trigonal caesium antimony chloride (P321), P = 4 GPa by LAK => electron band mass 0.42 m_0
Ta2O5 (ditantalum pentoxide) (Cmmm), [100] axis strained uniaxially by +1.6% by DFT (PBE) (remark: doubtful) => electron band mass 0.42 m_0
Mg2ZnO3 (P-3m1) by DFT (PBEsol) => electron band mass 0.29 m_0
ordered Ta1.5Nb0.5O5 (Pm), P = 20 GPa by DFT (PBEsol) => electron band mass 0.52 m_0